First-principles data

## zinc blende InP
r2SCAN meta-GGA results
nearest-neighbor P–In distance (4 In atoms): 2.58 Å
force constant k of the P–In stretch (4 nearest In atoms): 5.6 eV/Å²